{"compound": "HfSSe", "system": "neutral Hf vacancy (next to 2 S and 4 Se) in a sheet, 36-atom cell, from the pure elements", "method": "SevenNet-0 (machine-learned potential)", "formation energy [eV]": 6.14}
{"compound": "orthorhombic Mg₃Ag₃Zn₂", "space_group": "Immm", "system": "(100) facet, film 5.0 angstroms in thickness", "method": "HSEsol", "work function [eV]": 3.79}
{"compound": "triclinic Sn₅SiGe₆", "space_group": "P1", "method": "rev-vdW-DF2", "density of states within about 0.4 eV of the Fermi level [states/eV per atom]": 0.108}
{"compound": "orthorhombic GeSiN₂O", "space_group": "Pmm2", "system": "P substituting for N (next to 1 Ge and 2 Si), sublattice concentration 1/16", "method": "SevenNet-0+D3(BJ) (machine-learned potential)", "substitution energy [eV]": 3.32}